Computed values

compound	space group	theory	excess enthalpy over a mechanical mixture of R-3c RhF3 and R-3c AlF3 [meV atom⁻¹]
AlRhF6	R-3, no. 148	RPA@r²SCAN	27.91